Computed values

CuCN (space group P6mm) (in the AuCN lattice) was studied in r2SCAN+D3(BJ) (remark: doubtful), where its mean bond length between the Cu site and its 2 nearest neighbours equals 1.950 angstrom.
Within DFT-r2SCAN, CuPdO₂ (space group C2/m) is found to have a mean bond length between the Cu site and its 2 nearest neighbours of 1.829 angstrom.
Within DFT-PBEsol, Cu₂RbK₃Sb₂ (space group Pm) is found to have a mean bond length between the Cu site and its 2 nearest neighbours of 2.488 angstrom.